formula & symmetry & case & functional & remark & result \\
\hline
cubic RhAl & Pm3̄m & indium on the rhodium site, chemical potentials bounded by the elemental phases or spontaneous vacancy formation, competing compounds not considered & r2SCAN & not checked against measurements; may not be converged with the cell's size & heat of solution of bulk indium at the Rh-rich limit 4.32 eV; heat of solution of bulk indium at the Al-rich limit 2.54 eV \\
an extra Cd atom in amorphous Si3N4 & - & charge 0, mean over cells' lowest sites & r2SCAN+rVV10 on r2SCAN geometries & not checked against measurements; a learned potential made the glass; the guest binds to a flaw of the glass in some cells & solution energy referenced to bulk Cd 0.97 eV; solution energy referenced to the isolated Cd atom -0.36 eV \\
excess Rh atom in non-crystalline CaMgSi₂O₆ & - & in charge state +3, E_F = (E_VBM + E_CBM)/2, averaged over the most favourable site per cell & r2SCAN+rVV10 on r2SCAN geometries & not checked against measurements; a learned potential made the glass & solution energy referenced to bulk Rh 4.03 eV; solution energy referenced to the isolated Rh atom -1.76 eV \\
amorphous TiSi₂O₆ network & - & one Ar atom, most favorable site in one cell, center to nearest glass atom 3.08 Å before insertion, shortest contact after insertion 3.13 Å for Ar–O & r2SCAN+rVV10 & not checked against measurements; a learned potential made the glass & solution energy E_sol (gas-phase reference, negative = bound) -0.26 eV; ZPE term in the dissolution energy 0.01 eV \\
additional Sc atom in porous low-k organosilicate (SiCOH) containing two CH3 groups for every three Si & - & in charge state +1, E_F = (E_VBM + E_CBM)/2, averaged over the most favourable site per cell & DD-PBE0 on r2SCAN geometries & not checked against measurements; the glass is a bond-switching model & solution energy referenced to the isolated Sc atom -4.55 eV \\
single Ge impurity atom in H-free SiOC glass with 9% C & - & in charge state +2, E_F = (E_VBM + E_CBM)/2, averaged over the most favourable site per cell & DD-PBE0 on r2SCAN geometries & not checked against measurements; the glass is a bond-switching model & solution energy referenced to the isolated Ge atom -1.33 eV \\
trigonal Ni₂Al₃ & P3̄m1 & gold on the aluminum site, most favorable crystallographically distinct site, rich conditions limited only by the pure elements or spontaneous vacancies, no other intermetallics or compounds included & RPBE on r2SCAN geometries & not checked against measurements & heat of solution of bulk gold at the Ni-rich limit -0.01 eV; heat of solution of bulk gold at the Al-rich limit 0.98 eV \\
RhSi & Pnma & Cu on Si's site & optB86b-vdW on r2SCAN geometries & not checked against measurements & Cu impurity formation energy, referenced to bulk Cu and bulk Si 2.38 eV \\
hexagonal NbSi₂ & P6₂22 & chromium in an interstitial position & PBEsol on r2SCAN geometries & not checked against measurements & solution energy of Cr relative to bulk Cr 2.81 eV \\
hexagonal Ti₅Si₃ & P6₃/mcm & Br at a vacancy trap on the Si sublattice, Br coordinated by 9 Ti and 2 Si, vacancy formation energy included, Br from HBr releasing H₂, removed Si referenced to elemental Si & RPBE on rescaled r2SCAN geometries & not checked against measurements & heat of solution without zero-point correction 2.81 eV; solution energy including r2SCAN zero-point energy 2.82 eV \\
orthorhombic Mo₂C & Pbcn & lanthanum on the molybdenum site, chemical potentials bounded by the elemental phases or spontaneous vacancy formation, competing compounds not considered & RPBE on r2SCAN geometries & not checked against measurements & heat of solution of bulk lanthanum at the Mo-rich limit 3.15 eV; heat of solution of bulk lanthanum at the C-rich limit 2.88 eV \\
hexagonal Pd₂Si & P6̄2m & silver on the silicon site, lowest-energy inequivalent site & RPBE on r2SCAN geometries & not checked against measurements & Ag impurity formation energy, referenced to bulk Ag and bulk Si 1.77 eV \\
amorphous Na₂Si₂O₅ network & - & one H2O molecule, most favorable site in one cell, center to nearest glass atom 1.42 Å before insertion, shortest contact after insertion 1.56 Å for H–O & r2SCAN+rVV10 & not checked against measurements; a learned potential made the glass; bonds of the glass change; for the intact gas, which may also react with the glass & solution energy E_sol (gas-phase reference, negative = bound) -1.39 eV; ZPE term in the dissolution energy 0.11 eV \\
Si₃₆O₇₅H₆ model of amorphous SiO₂ with a 1:6 OH-to-Si ratio & - & one Cl2 molecule, most favorable site in one cell, center to nearest glass atom 2.83 Å before insertion, shortest contact after insertion 2.58 Å for Cl–O & rev-vdW-DF2 on r2SCAN+rVV10 geometries & not checked against measurements; the glass is a bond-switching model & solution energy E_sol (gas-phase reference, negative = bound) -0.34 eV \\
cubic NiSi₂ & Fm3̄m & ruthenium in an interstitial position & RPBE on r2SCAN geometries & not checked against measurements; it pushes an atom of Ni off its site & solution energy of Ru relative to bulk Ru 0.23 eV \\
Ag_i in a-SiN:H ([H] = 20 at.%) & - & charge state q = 0, lowest-energy site per supercell, averaged over supercells & r2SCAN & not checked against measurements; the glass is a bond-switching model; the glass settled further in some cells & solution energy referenced to bulk Ag 2.13 eV; solution energy referenced to the isolated Ag atom -0.74 eV \\
trigonal Ta₂N & P3̄1m & indium on the nitrogen site, most favorable crystallographically distinct site, rich conditions limited only by the pure elements or spontaneous vacancies, no other intermetallics or compounds included & PBEsol on r2SCAN geometries & not checked against measurements & heat of solution of bulk indium at the Ta-rich limit 7.46 eV; heat of solution of bulk indium at the N-rich limit 10.63 eV \\
trigonal Nb₂N & P3̄1m & F at a vacancy trap on the Nb sublattice, F adjacent to 3 Nb and 3 N, including the cost of creating the Nb vacancy, relative to gas-phase F₂ and pure niobium & r2SCAN+rVV10 on rescaled r2SCAN geometries & not checked against measurements & heat of solution without zero-point correction -0.25 eV; solution energy including r2SCAN zero-point energy -0.22 eV \\
tetragonal Ru₂Al₃ & I4/mmm & rhodium on the ruthenium site & RPBE on r2SCAN geometries & not checked against measurements & Rh impurity formation energy, referenced to bulk Rh and bulk Ru -0.76 eV \\
Mo interstitial in hydrogenated amorphous silicon carbonitride (a-SiCN:H, 21 at.% H) & - & in charge state +2, E_F = (E_VBM + E_CBM)/2, averaged over the most favourable site per cell & HSE06 on r2SCAN geometries & not checked against measurements; the glass is a bond-switching model; the guest binds to a flaw of the glass in some cells; the glass settled further in some cells & solution energy referenced to the isolated Mo atom -2.23 eV \\
tetragonal Ti₂N & P4₂/mnm & calcium on the titanium site & r2SCAN & not checked against measurements & Ca impurity formation energy, referenced to bulk Ca and bulk Ti 3.04 eV \\
excess Ir atom in non-crystalline HfAl₂O₅ & - & charge state q = 0, lowest-energy site per supercell, averaged over supercells & r2SCAN+rVV10 on r2SCAN geometries & not checked against measurements; a learned potential made the glass; the glass settled further in some cells & solution energy referenced to bulk Ir 3.78 eV; solution energy referenced to the isolated Ir atom -3.80 eV \\
cubic Al & Fm3̄m & bromine in an interstitial position, lowest-energy site, Br coordinated by 4 Al, Br from HBr with H₂ released & RPBE on rescaled r2SCAN geometries & not checked against measurements; the small cell strains the interstitial, raising its energy & heat of solution without zero-point correction 4.97 eV; solution energy including r2SCAN zero-point energy 4.98 eV \\
cubic OsAl & Pm3̄m & silicon on the aluminum site & RPBE on r2SCAN geometries & not checked against measurements & Si impurity formation energy, referenced to bulk Si and bulk Al -0.23 eV \\